Computed values

| Compound | Space group | Functional | Remark | E − E(P3m1) [meV per atom] |
|---|---|---|---|---|
| HgS | P42/mnm | Stillinger-Weber (force field) | - | 89.19 |
| ScAgSe₂ | P2₁2₁2₁ | DFT (r2SCAN) | - | -3.23 |
| rock-salt MgS | Fm-3m | DFT (PBEsol) | - | -76.42 |
| PbHgSe₂ | R3̄m | SCAN | doubtful: it includes the strain energy of another functional's geometry | 62.44 |
| AuPbBi | Fddd | DFT (PBEsol) | doubtful | -33.54 |
| rocksalt CdS | Fm3̄m | mBEEF | - | 175.9 |
| ordered Si₀.₅Sn₀.₅ | P6₃/mmc | GFN1-xTB (tight binding) | doubtful: it relaxed to a cell whose proportions differ from the given one's by over 8% | -204.5 |
| wurtzite ZnS | P63mc | rVV10 | - | 3.68 |